Calculated properties

| Formula | Case | Method | Result |
|---|---|---|---|
| first-formed intermediate of Si-Si bond scission in SiH2(SiH3)-SiH3 (cluster model of silicon) by OH⁻ in aqueous solution | 2 further explicit waters, etchant at 1 mol/L, associative path; at this point: adduct | B3LYP-D4/C-PCM | distance between the central Si and the leaving Si 2.349 angstrom; new Si–O bond length 1.899 angstrom; ∠(new ligand–central atom–leaving group) 95 ° |
| third transition state in the aqueous cleavage of the Si-Si bond of SiH(NH2)2-SiH3 (a cluster model of silicon-rich nitride) by HF | 3 further explicit waters, etchant at 1 mol/L, associative path; at this point: Si-O forms | B3LYP-D4/C-PCM | distance between the central Si and the leaving Si 2.335 angstrom; magnitude of the imaginary vibrational frequency 85 cm-1; length of the partially formed Si-O bond 2.738 angstrom; ∠(incoming group···central atom–leaving group) 70 ° |